formula	symmetry	case	theory	result
TiReS<sub>4</sub>	P-3m1	-	GGA-PBEsol	near-Fermi-level density of states (DOS, window half-width ≈ 0.4 eV) 0.623 states/eV per atom; max. atomic spin moment m<sub>s</sub> 0.000 μB
dicobalt nitride (Co<sub>2</sub>N)	Pbcn	-	r²SCAN	near-Fermi-level density of states (DOS, window half-width ≈ 0.4 eV) 0.939 states/eV per atom
Hf3Mo4N7	C2/m	-	r²SCAN	near-Fermi-level density of states (DOS, window half-width ≈ 0.4 eV) 0.414 states/eV per atom
HfTa<sub>2</sub>W<sub>8</sub>	C2/m	+1.5% axial strain in the [001] direction	HSE06	near-Fermi-level density of states (DOS, window half-width ≈ 0.4 eV) 0.418 states/eV per atom; strain energy per atom 3.344 meV per atom; applied uniaxial stress (σ > 0 for tension) 4.353 GPa